First-principles data

- Na2Fe2O3F2 [C2/m]: PBE+U net magnetic moment μ 0.00 μB per atom
- BAl3As4 [Amm2], +3% (100) biaxial strain: PET-OMat-S+D3(BJ) (machine-learned potential) strain energy per atom 19.94 meV per atom, average in-plane stress (tensile positive) 5.015 GPa
- LiZrNbAg [Pmm2], -1% (100) biaxial strain: PBEsol+D3(BJ)-ATM V/N 16.6 Å^3/atom
- Hf2SiN4 [Imma], fixed Ge2SiN4 cell: GGA-PBEsol nearest-neighbor distance averaged over all atoms 1.860 Å, mean first-shell distance at the Hf site 1.982 Å
- Cs3RbLi2In2Cl12 [R3m]: GGA-PBEsol V/N 27.1 Å^3/atom
- GaSe, two-dimensional crystal, +0.75% in-plane biaxial strain: PET-OMat-S (machine-learned potential) (remark: without LO-TO splitting) ω_max(Γ) 288 1/cm
- 2H-SiC [P63mc], started as wurtzite: GGA-PBE (remark: doubtful: it includes the strain energy of another functional's geometry) relative total energy (Imm2 phase taken as zero) -673.8 meV per atom
- ordered Sn0.25Si0.75O2 [Pmmm], -1% (001) biaxial strain: GGA-PBEsol V/N 8.8 Å^3/atom
- ordered Sc0.6In0.4N [Immm]: PET-OMat-S (machine-learned potential) formation energy from the elements -1.04 eV atom⁻¹
- Ag3In3SnSb [Pmm2]: vdW-DF-cx density of states N(E) averaged over approximately EF ± 0.2 eV 0.367 states/eV per atom
- SiSe2 [I-42d]: GW (G₀W₀@PBE) calculated lowest direct band-gap energy E_dir 3.721 eV
- In2AlPSb2 [Cm]: SCAN (remark: doubtful: the gap is so narrow that the bands may be crossed or inverted) calculated bandgap 0.11 eV
- InBN2 [P3m1]: PBE0 calculated lowest direct band-gap energy E_dir 2.693 eV
- MgMnSc2 [Pmm2], at 8 GPa: GGA-PBEsol lattice parameter a 2.888 Å, lattice parameter b 4.479 Å, c-axis lattice parameter 5.430 Å, calculated density 3.998 g cm⁻³, nearest-neighbor distance averaged over all atoms 2.767 Å, avg. NN distance at the Mn site (12 neighbors) 2.904 Å
- SrPbTi2O6 [P4/mmm], +2.25% (001) biaxial strain: PET-MAD-S 1.6 (machine-learned potential) frequency of the lowest Γ-point optical mode (negative values denote imaginary frequencies) -226.0 1/cm
- SnWO5 [Pmn21], -3% (001) biaxial strain, out-of-plane dimension fixed: GGA-PBE nearest-neighbor distance averaged over all atoms 1.874 Å, shortest O–neighbor distance in the first coordination shell 1.775 Å, longest O–neighbour distance in the first coordination sphere 2.091 Å